PBEsol predicts that magnesium on a lattice site in body-centered cubic Nb (remark: this method makes the host too soft in shear; this method missed its lab check) has a slope of the defect formation energy versus biaxial strain in the (110) plane (tensile positive) of -9 meV/% and a ∂E_form/∂ε for [100] uniaxial loading with free lateral relaxation, tensile strain positive of -6 meV/%.